Computed values

HfZr2Pt4Bi4 (I-42m), +2.25% shear strain between [100] and [001] by PBEsol -> energy relative to the unstrained cell 1.723 meV/atom, shear stress 1.019 GPa